First-principles data

Q: What does r2SCAN meta-GGA give for diamond-cubic germanium?
A: The density is 5.279 g/cm³, the mean distance to the nearest neighbour is 2.457 Å, the lattice constant a is 5.675 Å and the mean distance from the Ge site to its 4 nearest neighbours is 2.457 Å.
Experiment gives Ge (Fd-3m) a density of 5.36 g/cm³ (298 K) and a = 5.66 Å (diamond).

Q: What does HSE06 hybrid DFT give for Mg2HgZn5Se8 (P3m1)?
A: The volume is 24.7 Å³ per atom.

Q: What does r2SCAN meta-GGA give for vacancy-ordered double perovskite Cs2HfBr6 (Fm-3m)?
A: The volume is 36.7 Å³ per atom.

Q: What does DFT (PBEsol) give for the yttrium indium gallium phosphide Y6In2GaP3 (C2/m, no. 12) (biaxial ε∥ = +0.5%, (010) plane) (remark: without LO-TO splitting)?
A: The highest zone-center phonon frequency is 312 cm⁻¹.